Computed values

SevenNet-0 (machine-learned potential) gives moganite (silica) (-1.5% strain applied along the [100] axis) an elastic strain energy of 0.599 meV atom⁻¹ and a uniaxial tensile stress (negative in compression) of -0.968 GPa.

r²SCAN+SOC predicts that Ta₃O₈ [Pmma, orthorhombic] (+1.5% strain applied along the [010] axis) has a mean density of states in a window of roughly ±0.4 eV centred on EF of 0.429 states/eV per atom.

PET-OMat-S (machine-learned potential) gives WCoNi₂Si₅ [Imm2, orthorhombic] a VRH shear modulus G of 50.05 GPa, an isotropic Young's modulus in the Voigt–Reuss–Hill (VRH) scheme of 136.1 GPa, a ν (Hill average) of 0.359, a longitudinal wave velocity of the polycrystalline aggregate of 5.805 km/s, an aggregate shear-wave velocity VS of 2.722 km/s and a θD^el of 381.5 K.

PBEsol gives RaMoF₆ [R3̄m, rhombohedral] (biaxially strained by +1% in the (112̄0) plane) a maximum local spin moment of 1.676 μ_B, an elastic strain energy of 0.412 meV atom⁻¹ and a mean in-plane stress (negative in compression) of 0.664 GPa.